With HSE12s, we obtain for BAlIn2N3P [Amm2] (remark: doubtful: it includes the strain energy of another functional's geometry) an energy relative to the composition-weighted average of BAl3N3P and BIn3N3P in their Amm2 forms of 68.99 meV atom⁻¹.